Computed values

Calculations on a C atom (in CH3; bonded to 3 H, and to In of the surface) of reacted ZnMe2 (split into CH3Zn (on O) and CH3 (on In)) on bare amorphous InGaZnO4 (coverage 0.86 per nm²) with HSE06 ΔSCF on r2SCAN+rVV10 geometries (remark: not checked against measurements; one small patch, and a learned potential made the glass; other products may be lower) yield a core-level C 1s binding-energy shift (relative to C bonded to 3 H and Zn in gaseous ZnMe2) of 0.14 eV.
Calculations on a C atom (in C2H6Al; bonded to 3 H and Al; one of 2 alike) of reacted AlMe3 (split into C2H6AlF (with F from the slab, on F) and CH3 (on Si)) on dimerized Si(100) (2×1) with a monolayer of F, one on each dimer atom (θ = 0.85 nm⁻²) with PBEsol ΔSCF on r2SCAN+rVV10 geometries (remark: not checked against measurements; other products may be lower) yield a core-level C 1s binding-energy shift (relative to C bonded to 3 H and Al in gaseous AlMe3) of -0.57 eV.
With PBEsol ΔSCF on r2SCAN+rVV10 geometries, we obtain for a C atom (in CO; bonded to O, and to 3 Rh of the surface) of the adsorbed product of the step Ru(dmbd)(CO)3 → Ru(dmbd)(CO)2* + CO* (dmbd = 2,3-dimethylbutadiene) on bare Rh(111) surface (θ = 1.01 nm⁻²) (remark: not checked against measurements; the product may have lower forms) a core-level C 1s binding-energy shift (relative to C bonded to O and Ru in gaseous Ru(dmbd)(CO)3, after adding the adsorbate-free surface's work function) of -2.30 eV.
With r2SCAN ΔSCF on r2SCAN+rVV10 geometries, we obtain for a C atom (in C2H6Al; bonded to 3 H and Al; one of 2 alike) of reacted AlHMe2 (split into C2H6Al (on O) and H (on Si)) on amorphous SiO2 bearing 4.1 OH groups per square nanometer (θ = 0.69 nm⁻²) (remark: not checked against measurements; one small patch, and a learned potential made the glass; the surface is metastable, as it has a lower form; other products may be lower) a core-level C 1s binding-energy shift (relative to C bonded to 3 H and Al in gaseous AlHMe2) of -0.86 eV, an initial-state part of the C 1s shift (relative to C bonded to 3 H and Al in gaseous AlHMe2) of -0.09 eV and a final-state (screening) part of the C 1s shift (relative to C bonded to 3 H and Al in gaseous AlHMe2) of -0.77 eV.
Calculations on a C atom (bonded to H and 2 C; one of 5 alike) of intact adsorbed benzaldehyde on amorphous Al2O3 bearing 7.2 OH groups per square nanometer (θ = 0.90 nm⁻²) with HSE06 ΔSCF on r2SCAN+rVV10 geometries (remark: not checked against measurements; one small patch, and a learned potential made the glass; the surface is metastable, as it has a lower form; less sure, as electrons probably drifted into a level that the hole pulls down) yield a core-level C 1s binding-energy shift (relative to C bonded to H and 2 C in gaseous benzaldehyde, 1.39 and 1.39 Å from its heavy neighbours) of -0.02 eV.
With PBEsol ΔSCF on r2SCAN+rVV10 geometries, we obtain for a C atom (in C5H2F5O2; bonded to 2 F and C) of reacted hexafluoroacetylacetone (enol) (split into C5H2F5O2 (on Ti) and F (on Ti)) on clean TiN(100) slab (θ = 0.86 nm⁻²) (remark: not checked against measurements; other products may be lower) a core-level C 1s binding-energy shift (relative to C bonded to 3 F and C in gaseous Hhfac, 1.34, 1.34, 1.34 and 1.52 Å from its heavy neighbours, after adding the adsorbate-free surface's work function) of -7.35 eV.
Calculations on a C atom (bonded to H, 2 C and Co; one of 5 alike) of intact adsorbed CoCp2 on bare Ir(111) surface (θ = 0.98 nm⁻²) with PBEsol ΔSCF on r2SCAN+rVV10 geometries (remark: not checked against measurements; partly dissociated, with a bond stretched by over 18%) yield a core-level C 1s binding-energy shift (relative to C bonded to 4 H in gaseous CH4, after adding the adsorbate-free surface's work function) of -1.06 eV.
Calculations on a C atom (bonded to 3 H and C; one of 2 alike) of intact adsorbed AlMe2(OiPr) on clean NiAl(110) slab (θ = 1.08 nm⁻²) with RPBE ΔSCF on r2SCAN+rVV10 geometries (remark: not checked against measurements) yield a core-level C 1s binding-energy shift (relative to C bonded to 3 H and C in gaseous AlMe2(OiPr), after adding the adsorbate-free surface's work function) of -1.03 eV.